[r²SCAN] (001)-oriented BiGdO₄ surface in P2₁/c, slab thickness = 11.6 Å: conduction band minimum below the vacuum level = 5.22 eV
[PBEsol] (110)-oriented PtCaP surface in Pmc2₁, slab thickness = 11.5 Å: work function φ = 3.59 eV
[r²SCAN] Zn₂Ca₃Sr₂ in P1̄: unit-cell edge length a = 4.440 Å, cell length b = 6.903 Å, unit cell dimension c = 9.440 Å
[HSE06+D3(BJ)] LiH₃NI in P2₁: theoretical largest energy gap near the Fermi level = 5.251 eV, theoretical highest occupied to lowest unoccupied eigenvalue gap = 5.251 eV